1. baddeleyite-type HfO2, S–Sn complex (S_O–Sn_Hf), charge -1, spin 1/2, on the O site with 3 Hf at a mean 2.08 Å, about C1 symmetry, nucleus: Hf with 7 O at 2.06 to 2.20 Å, 3.88 Å from the atom with the most spin: HSE06 (remark: this charge is never the stable one; the isotropic part lacks core polarization) isotropic ¹⁷⁷Hf hyperfine coupling a 11.7 MHz, axial ¹⁷⁷Hf hyperfine coupling b (A∥ = a + 2b) 0.98 MHz
2. V_N carrying 2 extra H atoms near the SiO2 interface with the polar faces of GaN, in the GaN, 1.3 Å away from interface 1 with SiO2, gallium face (0001): HISS (remark: one site in one model; the passivant doesn't stay bonded at the defect; the defect moves or rebonds away from this site; includes a wider rearrangement of the stack; its depth differs with its charge; the same calculation in HSE06 missed its lab check) transition level above valence band of GaN (+5/+1) 1.71 eV
3. gaseous Sc(vinyl)3, name: trivinylscandium: G0W0@ωB97X-D3(BJ)//ωB97X-D3(BJ) (remark: not checked against measurements) binding energy of occupied level 1 (counted from the highest, with levels of like energy grouped) 9.2 eV, binding energy of occupied level 2 (counted from the highest, with levels of like energy grouped) 9.6 eV, binding energy of occupied level 3 (counted from the highest, with levels of like energy grouped) 10.0 eV, binding energy of occupied level 4 (counted from the highest, with levels of like energy grouped) 10.6 eV, binding energy of occupied level 5 (counted from the highest, with levels of like energy grouped) 13.7 eV, binding energy of occupied level 6 (counted from the highest, with levels of like energy grouped) 14.0 eV
4. the aqueous cleavage of the Ge-O bond of Ge(GeH3)2(OH)-OGeH3 (a cluster model of germanium's native oxide) by H3PO4, 3 further explicit waters, etchant at 1 mol/L, associative path: LC-ωPBE-D3(BJ)/SMD//B3LYP-D4 (remark: this method missed its lab check) Gibbs energy of the reactant complex relative to the separated reactants (25 °C) 3.3 kJ/mol, Gibbs energy of the first transition state relative to the separated reactants (Ge-O forms and H transfer, 25 °C) 34.7 kJ/mol, Gibbs energy of the first intermediate relative to the separated reactants (adduct, 25 °C) 16.1 kJ/mol, Gibbs energy of the second transition state relative to the separated reactants (H transfer, 25 °C) 32.2 kJ/mol, Gibbs energy of the second intermediate relative to the separated reactants (adduct, 25 °C) 32.0 kJ/mol, Gibbs energy of the third transition state relative to the separated reactants (Ge-O breaks and 2 H transfers, 25 °C) 26.4 kJ/mol
5. the reaction CH3OH* → CH3* + OH* on Ru(10-15) precovered with 1.8 PhEt per nm², 1.69 nm² cell, PhEt: ethylbenzene: harmonic transition-state theory on RPBE//rev-vdW-DF2 (remark: only an estimate, as no saddle converged) log10 of the backward rate constant in s⁻¹ (300 °C, per site at unit coverages) -9.0, log10 of the reaction probability per collision from the gas (300 °C, if the layer doesn't block it) -15.6
6. CHNH2(ads) → CNH2(ads) + H(ads) on Al-terminated NiAl(100): rev-vdW-DF2 C-H distance in the transition state (breaking bond) 1.64 Å, magnitude of the transition state's imaginary frequency (rigid slab) 840 cm-1, net Bader charge on the adsorbate in the transition state -1.49 e, zero-point correction to the forward barrier -0.20 eV
7. CO on the clean (001) surface of tetragonal β-Mo2N-type W2N, adsorbed as the whole molecule, 0.68 per square nanometre: rev-vdW-DF2 (remark: the same calculation in r2SCAN+rVV10 missed its lab check; the surface is metastable, as it has a lower form) adsorption energy (negative if bound) -2.00 eV
8. gas-phase product complex Zr(N(CH3)2)3I·HN(CH3)2 from the protonolysis Zr(N(CH3)2)4 + HI, multiplicity = 1: ωB97M-V//ωB97X-D3(BJ) (remark: not checked against measurements) enthalpy at 298 K relative to the separated reactants -179.3 kJ/mol